Computed values

Pt₉InGa₂ (P4/mmm); r²SCAN; imaginary part of the interband dielectric function at 3 eV 15; imaginary part of the interband dielectric function at 5 eV 7.3
FeIr₃ (P4/mmm); r²SCAN; imaginary part of the interband dielectric function at 3 eV 22; imaginary part of the interband dielectric function at 5 eV 7.4